First-principles data

formula	symmetry	system	functional	result
Ba2FeS3	Pnma, no. 62	-	r2SCAN+rVV10	energy separation to the next valence band of the same spin 0.00 eV
K3Pb2Cl8	P-1, no. 2	-	r2SCAN+rVV10	mean Bader charge on potassium atoms 0.86 e; mean Bader charge on lead atoms 1.40 e; mean Bader charge on chlorine atoms -0.67 e
Cs2ZnFe3F12	C2/m, no. 12	-	r2SCAN+U	calculated minimum direct band gap 0.67 eV
SrRh2Ga5	Immm, no. 71	-	r²SCAN	absorptive part of the interband relative permittivity at 0.5 eV 49; absorptive part of the interband relative permittivity at 0.75 eV 46; absorptive part of the interband relative permittivity at 1 eV 40; absorptive part of the interband relative permittivity at 1.25 eV 27; absorptive part of the interband relative permittivity at 1.5 eV 23; absorptive part of the interband relative permittivity at 2 eV 16
MgHf4Co5	P4/mmm, no. 123	-	r2SCAN + SOC	MCA constant 1.86 MJ/m³; E_MAE 0.36 meV per magnetic atom
V(PO4)(OH)	C2/c, no. 15	-	r2SCAN+U	hole effective mass along [101] 3.9 mₑ
Co3Rh2	Immm, no. 71	-	r²SCAN	absorptive part of the interband relative permittivity at 3 eV 17; absorptive part of the interband relative permittivity at 5 eV 5.4
Ba8RhP3Br4	R-3m, no. 166	-	r2SCAN+rVV10	density-of-states mass of conduction electrons 1.7 mₑ; effective DOS Nc (T = 300 K) 5.4e+19 cm⁻³; energy separation between the two lowest conduction bands 0.00 eV; mh* 3.8 mₑ; m*_DOS,h 5.2 mₑ; valence-band effective DOS at 300 K 3e+20 cm⁻³
Rb3AcNb2O8	P-3m1, no. 164	-	r²SCAN	Nb 4d electron count per atom (filled states) 2.8; barycentre of the filled part of the Nb 4d band referenced to the valence band edge Ev -2.38 eV; O 2p electron count per atom (filled states) 4.9; barycentre of the filled part of the O 2p band referenced to the valence band edge Ev -1.25 eV
Sr2Pt3InGa4	P-4m2, no. 115	-	r²SCAN	shear modulus 27.8 GPa; elastic modulus (E) 75.7 GPa; negative ratio of transverse to axial strain 0.36; ρ 9.29 g cm⁻³; hydrostatic bulk modulus 91.5 GPa; universal elastic anisotropy index 0.33
Zr6CoGa2	P-62m, no. 189	-	r²SCAN	ΔEf -0.41 eV/atom
ScZn2Sn	P4/mmm, no. 123	-	r²SCAN	C11 157 GPa; C12 57.7 GPa; C13 44.0 GPa; C33 142 GPa; C44 57.5 GPa; C66 62.3 GPa
Pt3Al5Si	C2/c, no. 15	-	r²SCAN	L* value 91; a* -8; b* (CIELAB color) 38; CIELAB chroma 39
NbPt9Zn2	P4/mmm, no. 123	-	r²SCAN	bare intraband plasma frequency ħω_p 4.08 eV; smallest eigenvalue of the unscreened plasma frequency tensor 3.52 eV; absorptance averaged over the solar spectrum in the opaque limit 37 %; luminous transmittance of a 10 nm thick film 10 %; width of the hyperbolic frequency range 0.00 eV; average interband ε₂ between 800 and 2500 nm 39
Sc6GeP2Te3	C2/m	-	r²SCAN	N(EF) 0.39 per eV per atom
PuZrN2Te	P21/m, no. 11	-	r²SCAN	N(EF) 0.098 per eV per atom
KU2Se6	Immm, no. 71	-	r2SCAN+rVV10	current spin polarisation P -23 %
SrPt2AlGe	P4/nmm, no. 129	-	r²SCAN	Sr 4d partial density of states at the Fermi level per eV per Sr atom 0.45; Pt 5d partial density of states at the Fermi level per eV per Pt atom 0.40; Al 3p partial density of states at the Fermi level per eV per Al atom 0.60; Ge 4s partial density of states at the Fermi level per eV per Ge atom 0.051; Ge 4p partial density of states at the Fermi level per eV per Ge atom 0.49
thorium heptaphosphide	P212121, no. 19	-	r²SCAN	plasma frequency 2.97 eV; RMS Fermi velocity 7.64 ×10⁵ m/s; ρλ 44.5 ×10⁻¹⁶ Ω m²; lowest Drude plasma frequency 0.92 eV; highest plasma frequency ωp in any direction 4.76 eV; product of bulk resistivity and mean free path (ρ0λ) along the optimal axis 18.9 ×10⁻¹⁶ Ω m²
Ti4CrPd3	P4/mmm, no. 123	-	r²SCAN	electric field gradient Vzz at Cr 4.87 ×10²¹ V/m²; ηQ(Cr) 0.00; magnitude of the Cr quadrupole coupling constant 17.7 MHz; frequency of the uppermost Cr NQR line 8.83 MHz
Ba2Rh2Ge	C2/c, no. 15	-	r²SCAN	shortest Rh–Ge distance 2.50 Å; shortest Ba–Rh distance 3.22 Å
CuRuO3	Im-3, no. 204	-	r2SCAN+U	L* value 60; a* 0.00; b* (CIELAB color) -4; CIELAB chroma 4
rubidium hydrogen selenate	P1, no. 1	-	r²SCAN	mean atoms-in-molecules (AIM) basin volume for Rb 26.7 Å3; mean atoms-in-molecules (AIM) basin volume for H 1.3 Å3; mean atoms-in-molecules (AIM) basin volume for Se 8.8 Å3; mean atoms-in-molecules (AIM) basin volume for O 18.2 Å3
C8H16CdCl4N6O2	P-1, no. 2	-	r2SCAN+rVV10	mean atoms-in-molecules (AIM) basin volume for Cd 17.7 Å3; mean atoms-in-molecules (AIM) basin volume for C 6.9 Å3; mean atoms-in-molecules (AIM) basin volume for O 17.8 Å3; mean atoms-in-molecules (AIM) basin volume for N 14.1 Å3; mean atoms-in-molecules (AIM) basin volume for H 4.9 Å3; mean atoms-in-molecules (AIM) basin volume for Cl 33.3 Å3
Sr4GeP4	P-43n, no. 218	-	r2SCAN+rVV10	shear modulus 32.9 GPa; elastic modulus (E) 81.7 GPa; negative ratio of transverse to axial strain 0.24; ρ 3.74 g cm⁻³; hydrostatic bulk modulus 53.1 GPa; universal elastic anisotropy index 0.08
ordered Ta0.25Nb0.75VO5	Pm, no. 6	-	r²SCAN	calculated bandgap 2.38 eV
Ca4LaAg2	P21/m	-	r²SCAN	net magnetic moment μ 0.00 μB/atom
Ti3CrRu4	P4/mmm, no. 123	Mössbauer hyperfine parameters of 99Ru	r²SCAN	mean isomer shift δ with respect to metallic ruthenium 0.01 mm/s
silicon(IV) sulfide	I212121, no. 24	-	r²SCAN	Si 3p electron count per atom (filled states) 2.2; S 3p electron count per atom (filled states) 4.6; barycentre of the filled part of the S 3p band referenced to the valence band edge Ev -2.58 eV
Na2ZnGeS4	I-4, no. 82	-	r²SCAN	electron effective mass m* 0.38 mₑ
Ag3Zn4	P63/m	-	r²SCAN	shortest Ag–Zn distance 2.71 Å
NaCoIO6	P312, no. 149	-	r²SCAN	electric field gradient Vzz at Na -0.63 ×10²¹ V/m²; ηQ(Na) 0.43; magnitude of the Na quadrupole coupling constant 1.59 MHz; frequency of the uppermost Na NQR line 0.820 MHz; electric field gradient Vzz at Co -14.9 ×10²¹ V/m²; ηQ(Co) 0.08